triclinic C14H12O8S4 (P-1), -1% uniaxial strain along [001] by rVV10 -> directionally averaged hole effective mass (harmonic mean) 2.087 m_e, energy relative to the unstrained structure 0.099 meV/atom, uniaxial stress σ (positive in tension) -0.239 GPa
tetragonal strontium tungstate by r2SCAN -> directionally averaged hole effective mass (harmonic mean) 2.510 m_e
monoclinic C7H3F2P (P21/m) by r²SCAN+D4 (remark: doubtful) -> directionally averaged hole effective mass (harmonic mean) 4.701 m_e
monoclinic ordered In0.4Ga0.6P (Cm), +1.2% uniaxial strain along [010] by PBEsol -> directionally averaged hole effective mass (harmonic mean) 0.176 m_e, energy relative to the unstrained structure 1.034 meV/atom, uniaxial stress σ (positive in tension) 1.308 GPa
tetragonal HfSnS4 (P-4m2) by r2SCAN -> directionally averaged hole effective mass (harmonic mean) 0.749 m_e
rhombohedral PbReF6 (R-3) by PBEsol (remark: doubtful) -> directionally averaged hole effective mass (harmonic mean) 2.791 m_e
orthorhombic C2H3As (Cmc21) by LDA -> directionally averaged hole effective mass (harmonic mean) 1.499 m_e
triclinic C26H12S8 (P-1), at 2 GPa by vdW-DF (remark: doubtful) -> directionally averaged hole effective mass (harmonic mean) 0.893 m_e
cubic cesium tetrathioarsenate (Cs3AsS4) (I-43m) by v2-sregTM -> directionally averaged hole effective mass (harmonic mean) 2.510 m_e
orthorhombic C2N2O2Se (Pnma), at 1 GPa by HSE06+D3(BJ) (remark: doubtful) -> directionally averaged hole effective mass (harmonic mean) 4.694 m_e
orthorhombic BeSiP2 (Amm2) by r2SCAN (remark: doubtful) -> directionally averaged hole effective mass (harmonic mean) 0.487 m_e
monoclinic AgAuGeO2 (C2/c), on the lattice of AgAuSnO2 by r2SCAN (remark: doubtful) -> directionally averaged hole effective mass (harmonic mean) 0.612 m_e
wurtz-stannite copper zinc silicon sulfide, +3% uniaxial strain along [010] by r2SCAN -> directionally averaged hole effective mass (harmonic mean) 0.892 m_e, energy relative to the unstrained structure 4.735 meV/atom, uniaxial stress σ (positive in tension) 2.947 GPa
tetragonal CaNbNO2 (I4/mcm) by GAM -> directionally averaged hole effective mass (harmonic mean) 0.377 m_e
tetragonal CuGa2PS2 (I-4m2) by PBEsol -> directionally averaged hole effective mass (harmonic mean) 0.270 m_e, isotropic shear modulus μ (Hill approximation) 41.42 GPa, isotropic Young's modulus in the Voigt–Reuss–Hill (VRH) scheme 107.1 GPa, second-order elastic constant C11 153.8 GPa, second-order elastic constant C12 37.87 GPa
monoclinic C10H8N2 (P21/c), at 1.5 GPa by r²SCAN+rVV10 (remark: doubtful) -> directionally averaged hole effective mass (harmonic mean) 2.808 m_e
trigonal Pb3P2Se6 (P-3), +1% uniaxial strain along [1-100] by PBEsol -> directionally averaged hole effective mass (harmonic mean) 0.280 m_e, energy relative to the unstrained structure 0.152 meV/atom, uniaxial stress σ (positive in tension) 0.190 GPa
tetragonal Pb5S2SeTe2 (I4mm) by BLYP -> directionally averaged hole effective mass (harmonic mean) 0.299 m_e
orthorhombic magnesium indium telluride (MgIn2Te4) (Ama2) by LDA -> directionally averaged hole effective mass (harmonic mean) 0.425 m_e
trigonal Ba2SrSb2 (P-3m1) by PBEsol -> directionally averaged hole effective mass (harmonic mean) 0.226 m_e
orthorhombic Li2FeAlO4 (Pmn21) by PBEsol (remark: doubtful) -> directionally averaged hole effective mass (harmonic mean) 3.353 m_e
BaSe (Pm-3m) by r2SCAN -> directionally averaged hole effective mass (harmonic mean) 0.398 m_e
monoclinic SrAg2Te2 (C2/c) by PBEsol (remark: doubtful) -> directionally averaged hole effective mass (harmonic mean) 0.381 m_e
monoclinic Cu3AgCd2Si2O4Te4 (C2) by r2SCAN -> directionally averaged hole effective mass (harmonic mean) 0.900 m_e